| crystal | space group | functional | result |
|---|---|---|---|
| calcium magnesium silicide Ca₂MgSi₂ | C2/m | r2SCAN | Si 3p PDOS per atom integrated over occupied states 4.0; occupied Si 3p band centre relative to E_F -2.43 eV |
| Sc₂SeO₆ | P321 | r2SCAN | Sc 3d PDOS per atom integrated over occupied states 1.1; centre of gravity of the occupied Sc 3d states with respect to the top of the valence band -2.67 eV; Se 4p PDOS per atom integrated over occupied states 1.4; centre of gravity of the occupied Se 4p states with respect to the top of the valence band -6.16 eV; O 2p PDOS per atom integrated over occupied states 4.9; centre of gravity of the occupied O 2p states with respect to the top of the valence band -2.32 eV |
| Ba2LaTe3 | P-3m1 | r²SCAN+rVV10 | Ba 5p PDOS per atom integrated over occupied states 6.0; occupied Ba 5p band centre relative to E_F -14.52 eV; La 5d PDOS per atom integrated over occupied states 2.1; La 4f PDOS per atom integrated over occupied states 0.2; occupied La 4f band centre relative to E_F -2.64 eV; Te 5s PDOS per atom integrated over occupied states 1.8 |
| intermetallic LaHfRh₂ | Cmcm | r2SCAN | La 5d PDOS per atom integrated over occupied states 2.2; occupied La 5d band centre relative to E_F -2.11 eV; La 4f PDOS per atom integrated over occupied states 0.2; occupied La 4f band centre relative to E_F -1.95 eV; Hf 5d PDOS per atom integrated over occupied states 2.7; occupied Hf 5d band centre relative to E_F -3.03 eV |
| Ba₂InSbTe₅ | Cmc2₁ | r²SCAN+rVV10 | Ba 5p PDOS per atom integrated over occupied states 6.0; centre of gravity of the occupied Ba 5p states with respect to the top of the valence band -13.17 eV; In 5s PDOS per atom integrated over occupied states 1.1; centre of gravity of the occupied In 5s states with respect to the top of the valence band -5.96 eV; In 5p PDOS per atom integrated over occupied states 1.8; Sb 5s PDOS per atom integrated over occupied states 1.9 |
| C₃₀H₂₆N₈NiO₄S₆ | P-1 | r²SCAN+rVV10 | N 2p PDOS per atom integrated over occupied states 2.8; centre of gravity of the occupied N 2p states with respect to the top of the valence band -6.40 eV; H 1s PDOS per atom integrated over occupied states 0.6; centre of gravity of the occupied H 1s states with respect to the top of the valence band -7.02 eV; S 3p PDOS per atom integrated over occupied states 4.0; centre of gravity of the occupied S 3p states with respect to the top of the valence band -3.67 eV |
| intermetallic NbMn₂Co₃ | Cmmm | r2SCAN | Nb 4d PDOS per atom integrated over occupied states 4.4; occupied Nb 4d band centre relative to E_F -3.04 eV; Mn 3d PDOS per atom integrated over occupied states 5.7; occupied Mn 3d band centre relative to E_F -2.37 eV; Co 3d PDOS per atom integrated over occupied states 7.8; occupied Co 3d band centre relative to E_F -2.19 eV |
| intermetallic La₅AuGa₂ | I4/mcm | r2SCAN | Ga 4s PDOS per atom integrated over occupied states 1.1; occupied Ga 4s band centre relative to E_F -5.99 eV; Ga 4p PDOS per atom integrated over occupied states 2.1; occupied Ga 4p band centre relative to E_F -1.47 eV |
| intermetallic YZrCu₂Ga₂ | P-6m2 | r2SCAN | Y 4d PDOS per atom integrated over occupied states 2.0; occupied Y 4d band centre relative to E_F -2.11 eV; Zr 4d PDOS per atom integrated over occupied states 3.2; occupied Zr 4d band centre relative to E_F -2.18 eV; Cu 3d PDOS per atom integrated over occupied states 9.6; occupied Cu 3d band centre relative to E_F -3.36 eV |
| intermetallic V₄Mo₃Sn | P4/mmm | r2SCAN | V 3d PDOS per atom integrated over occupied states 3.9; occupied V 3d band centre relative to E_F -1.80 eV; Mo 4d PDOS per atom integrated over occupied states 5.4; occupied Mo 4d band centre relative to E_F -2.32 eV; Sn 5s PDOS per atom integrated over occupied states 1.3; occupied Sn 5s band centre relative to E_F -8.84 eV |
| PS₅Cl | P1 | r²SCAN+rVV10 | P 3p PDOS per atom integrated over occupied states 2.7; S 3p PDOS per atom integrated over occupied states 4.2; centre of gravity of the occupied S 3p states with respect to the top of the valence band -2.82 eV; Cl 3p PDOS per atom integrated over occupied states 5.2; centre of gravity of the occupied Cl 3p states with respect to the top of the valence band -3.42 eV |
| zinc nickel titanium oxide ZnNiTiO₄ | P4₁22 | r²SCAN+U | Zn 3d PDOS per atom integrated over occupied states 9.9; centre of gravity of the occupied Zn 3d states with respect to the top of the valence band -4.57 eV; Ni 3d PDOS per atom integrated over occupied states 8.2; centre of gravity of the occupied Ni 3d states with respect to the top of the valence band -2.41 eV; Ti 3d PDOS per atom integrated over occupied states 1.9; centre of gravity of the occupied Ti 3d states with respect to the top of the valence band -3.70 eV |